DFT results

HSE06 ΔSCF on r2SCAN+rVV10 geometries run on fluorinated monoclinic HfO2(001), with 7.6 bridging F per nm², C atom (bonded to 3 H and N; one of 8 alike) of intact adsorbed Hf(NMe2)4, coverage 0.95 per nm² (remark: not checked against measurements; one of several forms of this termination; the surface is metastable, as it has a lower form) finished: core-level C 1s binding-energy shift (relative to C bonded to 3 H and N in gaseous Hf(NMe2)4, a mean over 8 such atoms) = -0.08 eV
r2SCAN+rVV10 run on α-cristobalite SiO₂(101) with 4.9 Q3 silanols per nm², etch step (*O)3Si(OH) + HF(g) + NH3(g) → (*O)2SiF(OH) + *OH + NH3(g) (HF breaking the Si-O back bond, with NH3 as the proton's relay), 1.63 nm² cell (remark: this method missed its lab check on barriers; a barrierless path may exist; a higher saddle may lie on the way; other bonds change too; the saddle covers only a later part of the step) finished: activation barrier (from the adsorbed state) = 1.15 eV